First-principles data

Crystal & Space group & System & Method & Remark & Result \\
\hline
Y6LuScO2 & Fm-3m & - & rVV10 & - & density of states within about 0.4 eV of the Fermi energy 1.169 states/eV per atom; alloy formation enthalpy from the Pm-3m parent compounds Y3ScO and Y3LuO 1.044 meV/atom \\
CdZn3O4 & P-43m & - & DFT-r2SCAN & - & cell volume per atom 12.8 Å³/atom \\
Sn5Si2C & P3m1 & at 4 GPa & DFT-HSE06 & without LO-TO splitting & top zone-centre optical mode 731 1/cm \\
Pt3Pd3Ag3In2Si & Cmm2 & - & DFT-PBEsol & - & calculated E_gap 0.00 eV \\